Calculated properties

[PBE] tetragonal zirconium oxide, neutral zirconium vacancy defect, 24-atom supercell, O-rich conditions (remark: doubtful: it includes the strain energy of another functional's geometry): E_form = 5.40 eV
[LDA] hcp Y in P63/mmc, neutral Y vacancy, 36-atom cell, from the pure elements (remark: doubtful: it includes the strain energy of another functional's geometry): E_form = 2.28 eV
[PBEsol] Zn₅Se₂Te₃ in Cm, #8, neutral tellurium-on-selenium antisite defect (site 1 of 2), 30-atom supercell, referenced to the pure elements: E_form = 0.44 eV
[PBEsol+D3(BJ)] BiMg₂Sb₃O₁₂ in Cmm2, #35, neutral magnesium vacancy defect (site 1 of 2), 36-atom supercell, referenced to the pure elements (remark: doubtful: it includes the strain energy of another functional's geometry): E_form = 10.39 eV
[PBEsol] rock-salt gadolinium monosulfide, neutral sulfur vacancy defect, 32-atom supercell, Gd-rich conditions (remark: not the ground state): E_form = 0.31 eV
[PBE] Zn₃Hg₃Se₃Te₂S in P31m, #157, neutral native mercury interstitial, 36-atom supercell, referenced to the pure elements: E_form = 1.54 eV
[r2SCAN+rVV10] SnSi₉ in Cm, #8, neutral silicon vacancy defect (site 7 of 9), 30-atom supercell, Si-rich conditions (remark: doubtful: a label or description may not fit the structure that was computed): E_form = 3.61 eV
[PBEsol] Al₂GaInN₄ in P-42m, #111, neutral aluminum-on-indium antisite defect, 32-atom supercell, referenced to the pure elements: E_form = -3.13 eV
[PBE] Sc3Al2N5 in C2/m, neutral N vacancy (next to 3 Al and 3 Sc), 30-atom cell, from the pure elements (remark: doubtful: it includes the strain energy of another functional's geometry): E_form = 3.33 eV
[PET-MAD-S 1.6 (machine-learned potential)] VZrC₂ in P4/mmm, #123, neutral carbon vacancy defect (next to 4 V and 2 Zr), in-plane strain: +1.5% biaxial, plane: (001), cell size: 32 atoms, μ_i = μ_i(pure element): E_form = -0.17 eV
[MACE-MPA-0 (machine-learned potential)] MoWTaN₃ in P3m1, #156, neutral nitrogen vacancy defect (next to 3 Ta and 3 W), 24-atom supercell, referenced to the pure elements: E_form = 2.16 eV
[SevenNet-0+D3(BJ) (machine-learned potential)] InAlPAs in R3m, neutral As interstitial, 32-atom cell, from the pure elements: E_form = 1.96 eV
[PBEsol] Sn₃Ge₃N₈ in R-3m, #166, neutral tin vacancy defect, 28-atom supercell, referenced to the pure elements (remark: doubtful): E_form = 6.97 eV
[rev-vdW-DF2] W2Se3Te in P3m1, neutral Se vacancy (site 2 of 3), 24-atom cell, from the pure elements: E_form = 3.13 eV
[TPSS] Sc2InGaO6 in P-3m1, neutral Ga-on-Sc antisite, 30-atom cell, from the pure elements (remark: doubtful: it includes the strain energy of another functional's geometry): E_form = 3.40 eV
[PBE] Ti₂HfN₃ in I4/mmm, #139, neutral nitrogen vacancy defect (next to 1 Hf and 5 Ti), 30-atom supercell, referenced to the pure elements: E_form = 2.87 eV
[RPBE] MgSr₂B₂S₆ in C2/m, #12, neutral strontium vacancy defect, 33-atom supercell, referenced to the pure elements (remark: doubtful: it includes the strain energy of another functional's geometry): E_form = 4.95 eV
[LDA] SnSi3CGe3 in Pmm2, neutral Si-on-Sn antisite, 32-atom cell, from the pure elements (remark: doubtful: it includes the strain energy of another functional's geometry): E_form = -0.27 eV
[PBEsol] aluminium sulphide (Al₂S₃) in Cc, #9, neutral aluminum vacancy defect (site 2 of 2), 30-atom supercell, S-rich conditions (remark: doubtful: it includes the strain energy of another functional's geometry): E_form = 2.30 eV
[revTPSS] GaAlPAs in R3m, neutral As-on-Al antisite, 28-atom cell, from the pure elements (remark: doubtful: it includes the strain energy of another functional's geometry): E_form = 2.69 eV
[PBE] Hf₃Zr₃N₈ in Imm2, #44, neutral hafnium vacancy defect (6-fold site), 28-atom supercell, referenced to the pure elements: E_form = 10.92 eV
[SevenNet-l3i5 (machine-learned potential)] Ti₂ZrHfO₈ in I-4, #82, neutral oxygen vacancy defect (site 2 of 2), 24-atom supercell, referenced to the pure elements: E_form = 5.49 eV
[PET-OMat-S (machine-learned potential)] Al₄GaInN₆ in Cm, #8, neutral nitrogen vacancy defect (site 5 of 6), 36-atom supercell, referenced to the pure elements: E_form = 2.00 eV
[MACE-MPA-0 (machine-learned potential)] Hf₄SeS₃Te₄, neutral tellurium vacancy defect (site 2 of 2) in a sheet, 36-atom supercell, referenced to the pure elements: E_form = 1.63 eV
[PBEsol] WNb₂CN₂ in P3m1, #156, neutral carbon vacancy defect, 24-atom supercell, referenced to the pure elements: E_form = 3.25 eV
[PBEsol+D3(BJ)] RbO₃Cl in R3m, #160, neutral chlorine vacancy defect, 35-atom supercell, referenced to the pure elements (remark: doubtful: it includes the strain energy of another functional's geometry): E_form = 1.37 eV
[WC] Ge3Si3N8 in C2, neutral Si vacancy (site 1 of 2), 28-atom cell, from the pure elements (remark: doubtful: it includes the strain energy of another functional's geometry): E_form = 10.33 eV
[LDA] InAl2N2P in P3m1, neutral P vacancy, 24-atom cell, from the pure elements (remark: doubtful: it includes the strain energy of another functional's geometry): E_form = 2.39 eV
[PBEsol] Ti₄C₃N in R-3m, #166, neutral nitrogen vacancy defect, 32-atom supercell, referenced to the pure elements: E_form = 3.00 eV
[LDA] GeSi₃ in R-3m, #166, neutral germanium vacancy defect, 32-atom supercell, Ge-rich conditions (remark: doubtful: it includes the strain energy of another functional's geometry): E_form = 3.52 eV
[PBE] NiIrAs in P4/nmm, #129, neutral arsenic-on-iridium antisite defect, 24-atom supercell, referenced to the pure elements (remark: doubtful: it includes the strain energy of another functional's geometry): E_form = 1.79 eV
[PBEsol] NbTa₅N₆ in P-6, #174, neutral nitrogen vacancy defect, 36-atom supercell, referenced to the pure elements: E_form = 3.67 eV